{"formula": "amorphous InGaZnO4 with 6.9 OH per nm²", "case": "band of the symmetric Si-Cl stretch of Cl bonded to Si (mixed with the Si-Si stretch of Si bonded to three Cl and Si; the highest in wavenumber of 3 such; one mode per cell) at the reacting site before the step O-Si(SiCl3)Cl2* + H2O → O-Si(SiCl3)Cl(OH)* + HCl (earlier: Si2Cl6 binds at O-H and loses Cl as HCl; SiCl3 = trichlorosilyl), 1.2 nm² cell", "xc": "GGA-PBEsol", "remark": "such values missed their lab check in r2SCAN+rVV10; one small patch, and a learned potential made the glass", "harmonic vibrational frequency [cm^-1]": 593}
{"formula": "OH-functionalized Si(111) surface with one group bonded to each top-layer Si", "case": "band of the Hf-O stretch of O bonded to Hf and Si (mixed with the motion of the slab's own bonds; one mode per cell) at the reacting site after the step O-H* + HfCl4 → O-HfCl3* + HCl, 1.2 nm² cell", "xc": "rev-vdW-DF2", "remark": "an idealized termination; the product may have lower forms", "harmonic vibrational frequency [cm^-1]": 452}
{"formula": "clean (001) surface of silicon with 2×1 periodicity", "case": "reaction Bi (adatom) + Si (top layer) → Bi (top layer) + Si (adatom) (an adatom's exchange into the top layer), 2.36 nm² cell", "xc": "transition-state theory on RPBE//r²SCAN+rVV10", "remark": "not checked against measurements", "log10(k/s⁻¹) at 400 °C": 3.3, "log10(k/s⁻¹) at 600 °C": 5.5, "log10(k/s⁻¹) at 800 °C": 6.9, "log10(k/s⁻¹) at 1000 °C": 7.9}
{"formula": "MoS2", "case": "recoiling Mo atom, 2H polytype, bonded to 6 S, 150-atom cell at 0 K, at r2SCAN+rVV10's lattice, kicked about 3° off [-1010], 38° from pointing at a bonded neighbour, on a line that passes 1.5 Å from the S atom 1.9 Å ahead", "xc": "r²SCAN molecular dynamics", "peak kinetic energy of any non-PKA atom (6.91 eV recoil) [eV]": 1.2, "peak kinetic energy of any non-PKA atom (11.9 eV recoil) [eV]": 2.6, "peak kinetic energy of any non-PKA atom (17.2 eV recoil) [eV]": 4.1, "peak kinetic energy of any non-PKA atom (20.6 eV recoil) [eV]": 4.5, "peak kinetic energy of any non-PKA atom (24.8 eV recoil) [eV]": 4.9, "peak kinetic energy of any non-PKA atom (29.7 eV recoil) [eV]": 5.9}
{"formula": "adsorbed Mo monomer on a pseudomorphic Cu double layer on Pt(111)", "xc": "GGA-PBEsol", "remark": "the same calculation in r2SCAN+rVV10 missed its lab check on metal adatoms; the adatom is metastable, as it's lower once it enters or rearranges the surface; it's partly embedded in the top layer; functionals disagree on its spin; the added element's arrangement is assumed", "adatom adsorption energy E_ads (gas-phase atom as zero, negative if bound) [eV]": -3.738}
{"formula": "gas-phase CuI + HN(CH3)2 ⟶ Cu(N(CH3)2) + HI", "xc": "PW6B95-D3(BJ)//ωB97X-D3(BJ)", "remark": "the same calculation in ωB97M-V missed its lab check on transition metals' reaction enthalpies", "ΔH_rxn at 298 K [kJ/mol]": 193.5}
{"formula": "insertion reaction ZrCl4 + SiHCl → Zr(SiHCl2)Cl3 in the gas phase", "xc": "collision theory for hard spheres 5 Å across", "remark": "not checked against measurements; no saddle was found, and the real rate may be far lower; may be far slower at low pressure", "upper bound on log10(k∞/cm³ molecule⁻¹ s⁻¹) at 100 °C": -9.5, "upper bound on log10(k∞/cm³ molecule⁻¹ s⁻¹) at 200 °C": -9.5, "upper bound on log10(k∞/cm³ molecule⁻¹ s⁻¹) at 300 °C": -9.4, "upper bound on log10(k∞/cm³ molecule⁻¹ s⁻¹) at 400 °C": -9.4}
{"formula": "PtSSe (Se-Pt-S from the bottom) on HfS2 bilayer sliding from AbC AcB to AbC BaC stacking", "case": "sites lettered from the bottom, anions in capitals, strained to a common lattice", "xc": "DFT-LDA", "remark": "not checked against measurements", "max. interlayer shear stress τ_max leaving AbC AcB stacking order [MPa]": 470}
{"formula": "reaction SiH2Cl2* → SiHCl2* + H* on Si-terminated PtSi(011) (axes b < a < c) precovered with 3.8 CH3 per nm²", "case": "1.58 nm² cell", "xc": "harmonic transition-state theory on r²SCAN+rVV10//rev-vdW-DF2", "remark": "the same calculation in rev-vdW-DF2 missed its lab check on clean surfaces' barriers", "decadic logarithm of the forward rate coefficient in s⁻¹ at 200 °C": 9.9, "decadic logarithm of the forward rate coefficient in s⁻¹ at 300 °C": 10.3, "decadic logarithm of the forward rate coefficient in s⁻¹ at 400 °C": 10.5, "log10 of the backward rate constant in site⁻¹ s⁻¹ at 300 °C and unit coverages": -2.6, "log10 of the reactive sticking coefficient at 300 °C, neglecting site blocking by the layer": -1.8}
{"formula": "fluorinated anatase TiO2(101) surface bearing 10.3 F per nm²", "case": "reaction Ti* + 4 F* + SiH4(g) → Ti vacancy + TiHF3(g) + SiH3F(g) at a top Ti atom (originally bonded to 4 O and 2 F), 1.16 nm² cell", "xc": "rev-vdW-DF2//r²SCAN+rVV10", "remark": "r2SCAN+rVV10 missed its lab check on which materials etch", "overall reaction energy per atom removed [eV]": 3.77}
{"formula": "reaction Zr(N(CH3)2)3(Cp)* → Zr(CH3NCH2)(N(CH3)2)2(Cp)* + H* on Al-terminated D023-ZrAl3(110)", "xc": "harmonic transition-state theory on optB88-vdW//rev-vdW-DF2", "remark": "the same calculation in rev-vdW-DF2 missed its lab check on barriers", "decadic logarithm of the forward rate coefficient in s⁻¹ at 200 °C": 5.3, "decadic logarithm of the forward rate coefficient in s⁻¹ at 300 °C": 6.4, "decadic logarithm of the forward rate coefficient in s⁻¹ at 400 °C": 7.2, "log10 of the backward rate constant in site⁻¹ s⁻¹ at 300 °C and unit coverages": 1.6, "log10 of the reaction probability per gas-surface collision at 300 °C": -0.6}
{"formula": "the gas-phase protolysis WOCl4 + CH3C(O)OH → WO(CH3C(O)O)Cl3 + HCl", "xc": "transition-state theory with Eckart tunneling on CCSD(T)//ωB97X-D3(BJ)", "remark": "the same calculation in ωB97M-V missed its lab check on rates; overstated, as the saddle lies below the reactants; its basis overbinds saddles with such heavy atoms, so the barrier is probably too low", "base-10 logarithm of the limiting high-pressure rate constant k∞ in cm³ molecule⁻¹ s⁻¹ at 100 °C": -12.4, "base-10 logarithm of the limiting high-pressure rate constant k∞ in cm³ molecule⁻¹ s⁻¹ at 200 °C": -12.8, "base-10 logarithm of the limiting high-pressure rate constant k∞ in cm³ molecule⁻¹ s⁻¹ at 300 °C": -13.1, "base-10 logarithm of the limiting high-pressure rate constant k∞ in cm³ molecule⁻¹ s⁻¹ at 400 °C": -13.3}
{"formula": "short-circuited Ru(0001)/ZrO2(111)/Ru(0001) capacitor with a polar Pca2_1 film", "case": "6 cation planes thick, hcp Ru strained to fit the film, abrupt single-domain model, polarization counted from cubic fluorite, with 1/2 N added for each outermost cation at its top interface, polarized toward the top interface, at the interface that the polarization points toward", "xc": "r²SCAN+rVV10", "remark": "not checked against measurements", "Zr(film)–Ru(electrode) contacts per unit interface area [per nm²]": 28.4, "shortest distance from a film zirconium atom to an electrode ruthenium atom [Å]": 2.86, "average contact length d_avg from zirconium in the film to ruthenium in the electrode [Å]": 3.39}
{"formula": "amorphous Ga-Zn-O with Ga:Zn = 1:5", "case": "O atom (bonded to 4 Zn; 3.32 Å from the defect) at an O vacancy (charge +2; the missing O was bonded to 1 Ga and 3 Zn; nearest metals Zn at 1.8 Å, Zn at 2.1 Å, Zn at 2.3 Å, Ga at 2.5 Å and Zn at 3.2 Å)", "xc": "LAK on r²SCAN geometries", "remark": "such values missed their lab check; a learned potential made the glass", "¹⁷O C_Q [MHz]": -1.52}
{"formula": "Co", "sg": "Fm-3m", "case": "Pt on Co's site", "xc": "GGA-PBEsol", "remark": "the same calculation in RPBE missed its lab check", "defect relaxation volume [Å³]": 5.5, "slope of the defect formation energy versus biaxial strain in the (111) plane (tensile positive) [meV/%]": -120, "formation energy change per unit tensile strain under [100] uniaxial stress [meV/%]": -22}
{"formula": "amorphous Ga-Zn-O with Ga:Zn = 1:1", "case": "Zn atom (bonded to 4 O; 1.84 Å from the defect) at an O vacancy (charge +2; the missing O was bonded to 4 Zn; nearest metals Zn at 1.8 Å, Zn at 2.1 Å, Zn at 2.4 Å, Zn at 2.5 Å and Ga at 3.0 Å)", "xc": "r²SCAN", "remark": "not checked against measurements; a learned potential made the glass; without the cell's charged background, about 0.2 eV higher per unit of positive charge; with the core hole its sign may differ", "Zn 1s binding energy shift in the initial-state approximation, relative to the Zn mean in the pristine film [eV]": 0.45, "Zn 1s BE shift (initial state only, same atom, defective minus pristine) [eV]": 0.20}
{"formula": "an As dangling bond (backed by one Al, one Ga and one In) near the interface of Al2O3 on As-terminated In0.5Ga0.5As(001)", "case": "1.0 Å into the In0.5Ga0.5As from interface 2, the lower As-terminated (001) face of In0.5Ga0.5As against Al2O3, total charge 0, reaction: As-H + NH3 → As-NH2 + H2", "xc": "r²SCAN+rVV10 + transition-state theory with a kT/h prefactor", "remark": "one path at one site in one model; not checked against measurements", "log10 of the ZPE-corrected forward rate constant in s⁻¹ at 125 °C": -15.3, "log10 of the ZPE-corrected forward rate constant in s⁻¹ at 400 °C": -3.5, "common logarithm of the zero-point-corrected back-reaction rate in s⁻¹ at 125 °C": 0.3, "common logarithm of the zero-point-corrected back-reaction rate in s⁻¹ at 400 °C": 5.7}
{"formula": "amorphous Ga-Zn oxide (Ga:Zn = 5:1)", "case": "O atom (bonded to 3 Ga; 3.83 Å from the defect) at an O vacancy holding one H (charge +1; as H on metal; the missing O was bonded to 3 Ga; nearest metals Ga at 1.6 Å, Ga at 1.9 Å, Ga at 3.0 Å, Ga at 3.2 Å and Ga at 3.6 Å)", "xc": "HSE06 on r²SCAN geometries", "remark": "such values missed their lab check; a learned potential made the glass; includes a lasting rearrangement of the glass", "¹⁷O C_Q [MHz]": 6.29}
{"formula": "gas-phase ligand exchange Ir(Me-amd)(CO)2 + AlCl3 → IrCl(CO)2 + Al(Me-amd)Cl2", "case": "Me-amd: N,N'-dimethylacetamidinate", "xc": "ωB97X-D3(BJ)", "bond length r(Ir–N) (reactant 1, reacting bond) [Å]": 2.08, "BO_Mayer(Ir–N) of the reacting bond in reactant 1": 1.02, "q_Hirshfeld(Ir) in the first reactant [e]": 0.06, "Al–Cl bond length (reacting bond, second reactant) [Å]": 2.07, "Mayer bond order (MBO) of the reactive Al–Cl bond in the second reactant": 1.27, "Al Hirshfeld charge (reactant 2) [e]": 0.54}
{"formula": "amorphous InGaZnO_x (In/Ga/Zn molar ratio 3/2/1)", "case": "In atom (with a share of the trapped electrons; neighbours O at 2.11, 2.12 and 2.17 Å; nearest metal In at 2.90 Å; 3.02 Å from the defect) at interstitial H (charge -1; as a hydroxyl; nearest metals Ga at 2.4 Å, In at 2.5 Å, In at 2.8 Å, In at 3.0 Å and In at 3.6 Å)", "xc": "HSE06 ΔSCF on r²SCAN geometries", "remark": "not checked against measurements; a learned potential made the glass; it may ionize in a larger cell; metals trap two of the electrons, and in HSE06 such forms are almost never as stable as charge +1; without the cell's charged background, about 0.2 eV higher per unit of positive charge", "ΔBE(In 3d) relative to the In mean in the defect-free film [eV]": -0.90}
{"formula": "short-circuited W(110)/Hf0.5Zr0.5O2(001)/W(110) capacitor with a polar Pca2_1 film", "case": "8 cation planes thick, ordered alloy, bcc W strained to fit the film, single domain, polarization counted from cubic fluorite, with Sn in place of all the outermost cations at its top interface", "xc": "PBEsol on r²SCAN+rVV10 geometries", "remark": "not checked against measurements; an interface reacted", "ΦBn(P↑) − ΦBn(P↓), averaged over both interfaces [eV]": -0.09, "net energy change on reversing the polarization from down to up [J m-2]": -0.68}
{"formula": "wurtzite GaN", "sg": "P63mc", "case": "Al on Ga's site next to Zn on Ga's site, charge 0, spin 1/2, about C1 symmetry, nucleus: Ga with 4 N at 1.93 to 1.96 Å, 1.95 Å from the atom with the most spin, the 3rd highest in isotropic coupling's size of 3 such", "xc": "r²SCAN on HSE06 geometries", "remark": "the isotropic part lacks core polarization; in a test radical the isotropic part was over 25% off the all-electron value", "isotropic hyperfine parameter a(⁶⁹Ga) [MHz]": -72.6, "axial hyperfine coupling constant b of ⁶⁹Ga (with A∥ = a + 2b) [MHz]": 1.56}
{"formula": "AlHCl* → AlCl* + H* step on a θ-CuAl2(101) slab with mixed Al/Cu termination", "xc": "optB88-vdW//rev-vdW-DF2", "remark": "the same calculation in rev-vdW-DF2 missed its lab check", "barrier height from the adsorbed reactant to the transition state [eV]": 0.41}
{"formula": "near-interfacial V_O defect with one H atom added, a-ZrO2 on a-Al2O3", "case": "5.4 Å into the amorphous ZrO2 from interface 1", "xc": "HISS", "remark": "one site in one model; a lower structure may be missing; the passivant doesn't stay bonded at the defect; includes a wider rearrangement of the stack; not checked against measurements", "detachment energy of hydrogen as a free atom when the Fermi level lies at the valence band edge of amorphous ZrO2 [eV]": 5.95, "E_bind of H (isolated-atom reference, positive = stable against loss of the atom), EF at mid-gap of amorphous ZrO2 [eV]": 3.03}